Computed values

NbSn4S8Se2 [P-3m1], Bi substituting for Sn (next to 3 S and 3 Se), 1 in 16
functional: r²SCAN+rVV10
density of states within about 0.4 eV of the Fermi level: 0.201 states/eV per atom

tetragonal Ba$_2$CuO$_4$ [I4/mmm], Ag-on-Cu substitution (AgCu), 1-in-5 replacement
functional: r²SCAN+rVV10
remark: doubtful: it includes the strain energy of another functional's geometry
substitution energy: 1.14 eV

tetragonal LiAgSO$_4$ [I$\bar{4}$], Mn-on-Ag substitution (MnAg), 1-in-5 replacement
functional: r²SCAN
remark: doubtful: the moment doesn't fit the electron count, so bands are partly filled on this k-mesh
net spin moment of the cell: 4.964 μB
largest spin moment on one atom: 4.494 μB

monoclinic MnNi$_2$S$_6$ [C2/m]
functional: MS1
largest spin moment on one atom: 2.931 μB

tetragonal MnAuZn$_2$ [I$\bar{4}$m2]
functional: HSE12s
density of states within about 0.2 eV of the Fermi level: 0.246 states/eV per atom
spin polarisation near the Fermi level: -12.79 %
largest spin moment on one atom: 4.512 μB

LaIrZn, (11$\bar{2}$0) surface slab, approx. thickness 11 Å, Co instead of the outermost Ir
functional: PBEsol
work function: 3.33 eV

tetragonal FeNiCu$_2$ [P4mm], (110) facet, 7.1 Å thick layer
functional: r²SCAN
net moment: 0.93 μB/atom

triclinic CdHg$_5$Te$_6$ [P1], neutral antisite Hg on the Te sublattice (HgTe) (site 6 of 6), 24-atom supercell, referenced to the pure elements
functional: PET-MAD-S 1.6 (machine-learned potential)
defect formation energy: 1.55 eV